Calculated properties

## tetragonal Ti5VCo4 in P4/mmm
r2SCAN results
average interband contribution to Im(ε) in the 800–2500 nm range: 30

## monoclinic Pd2Cu2Ag7 in C2/m
r2SCAN results
average interband contribution to Im(ε) in the 800–2500 nm range: 26

## YAgGa in P-62m
r2SCAN results
average interband contribution to Im(ε) in the 800–2500 nm range: 27

## tetragonal La2InF2 in I4/mmm
r2SCAN results
average interband contribution to Im(ε) in the 800–2500 nm range: 8.6

## orthorhombic Th2FeB10 in Pbam
r2SCAN results
average interband contribution to Im(ε) in the 800–2500 nm range: 19

## Sc2AuGe in P21/m
r2SCAN results
average interband contribution to Im(ε) in the 800–2500 nm range: 20

## tetragonal PrIr4B4 in P42/n
r2SCAN results
average interband contribution to Im(ε) in the 800–2500 nm range: 25

## monoclinic Sc4AsTe2Se in P2/m
r2SCAN results
average interband contribution to Im(ε) in the 800–2500 nm range: 11

## In3Al in P4/mmm
r2SCAN results
average interband contribution to Im(ε) in the 800–2500 nm range: 83

## rhombohedral Sc2VCo3 in R-3m
r2SCAN results
average interband contribution to Im(ε) in the 800–2500 nm range: 36

## hexagonal Mo2Co3Ga in P63/mmc
r2SCAN results
average interband contribution to Im(ε) in the 800–2500 nm range: 53

## tetragonal Zr2CoIr3Si4 in P-4m2
r2SCAN results
average interband contribution to Im(ε) in the 800–2500 nm range: 29

## orthorhombic YNiSn in Pnma
r2SCAN results
average interband contribution to Im(ε) in the 800–2500 nm range: 19

## Ca4Ga3Sn in Pmm2
r2SCAN results
average interband contribution to Im(ε) in the 800–2500 nm range: 17

## HfTi5Mn4 in P4/mmm
r2SCAN results
average interband contribution to Im(ε) in the 800–2500 nm range: 40

## orthorhombic Ba2ZnBi3 in Pmm2
r2SCAN+rVV10 results
average interband contribution to Im(ε) in the 800–2500 nm range: 15